At the PBEsol level, ordered Sn₀.₂₅Ge₀.₂₅Si₀.₅O₂ (space group P1) shows a volumetric mass density of 3.057 g/cc, a mean nearest-neighbor separation of 1.691 Å, an a-axis lattice constant of 5.168 Å, a lattice constant b of 5.199 Å, a lattice constant c of 8.701 Å and a mean Ge–neighbor distance (4 nearest neighbors) of 1.752 Å.